crystal; space group; theory; enthalpy of formation [eV/atom]
LuNiAs; F-43m; r2SCAN meta-GGA; -1.00
CaMgCl4; P2/m; r²SCAN+rVV10; -2.49
MgVSi2O6; C2/c; r²SCAN+U; -2.94
WAlSi; Fdd2; r2SCAN meta-GGA; -0.23